First-principles data

We ran DFT-HSE06 on a Hf atom (bonded to 2 H at 2.02 Å and 6 O at 2.10 to 2.40 Å; bonded to the added H; 1.4 Å into the monoclinic HfO2 from the interface) at an O vacancy with added 2 H (charge 0; 1.2 Å into the monoclinic HfO2 from the interface) in a stack of monoclinic HfO<sub>2</sub>(001) slab supported on non-crystalline SiO<sub>2</sub> (remark: one small model of the interface) and found that its intrinsic-atomic-orbital (IAO) charge of Hf (ground state) is 1.49 e.